First-principles data

gas-phase dissociative ionization e⁻ + ZrCl(OMe)3 → Zr(OMe)3 + Cl⁺ + 2 e⁻ by ωB97M-V//ωB97X-D3(BJ) (remark: not checked against measurements) => thermochemical threshold energy at 0 K 18.18 eV